{"formula": "BaCa3Al8", "sg": "Cm", "xc": "PBEsol", "density of states within about 0.4 eV of the Fermi energy [states/eV per atom]": 0.514}
{"formula": "Ga2S2Te", "sg": "I41md", "case": "Fe substituting for Ga, 1 in 16", "xc": "PBEsol", "substitutional energy [eV]": 1.74}
{"formula": "Mn2Fe2Pd3", "sg": "Imm2", "xc": "PBEsol+DMFT", "largest persistent d-electron local moment in the paramagnet [μ_B]": 2.828, "largest unscreened (instantaneous) d-shell local moment [μ_B]": 3.224}
{"formula": "MgCd2Sn2Se5(11-20) surface", "sg": "R3m", "case": "4.1 Å film", "xc": "HSE06", "electron affinity [eV]": 3.22}